Calculated properties

r2SCAN+rVV10 gives MgCuAgSiTe3Se [Pc] an incompressibility of 52 GPa.

r2SCAN gives intermetallic TiTaPd6 [P63/mmc] an incompressibility of 213 GPa.

r2SCAN+rVV10 gives Bi2In13Se21 [P-3] an incompressibility of 39 GPa.

r2SCAN gives Hf5Ti2N8 [C2/m] an incompressibility of 261 GPa.

r2SCAN+U gives Mn2Sc3AlO8 [P213] an incompressibility of 165 GPa.

r2SCAN gives the scandium magnesium boride Sc3Mg2B4 [P-3m1] an incompressibility of 97 GPa.

r2SCAN predicts that the samarium silver sulfide SmAgS2 [Pnma] has an incompressibility of 60 GPa.

r2SCAN+rVV10 predicts that Y2O4 [C2/m] has an incompressibility of 143 GPa.